Calculated properties

At the DFT (r2SCAN) level, gallium-site mercury in Co7 Ga2 La3 (space group C2/m, monoclinic) (1 out of 6) shows an electronic density of states near the Fermi level (within about 0.4 eV) of 0.760 states/eV per atom, a spin polarization near the Fermi level of -39.08 %, a total magnetic moment per cell of 23.31 μB and a maximum local spin moment of 1.719 μB. At the DFT-PBEsol level, a neutral lead vacancy defect (site 1 of 6) in ordered PbSe₀.₃₇₅Te₀.₆₂₅ (space group Pmm2, orthorhombic) (32-atom supercell, elemental reference states) shows an E_form of 2.0 eV.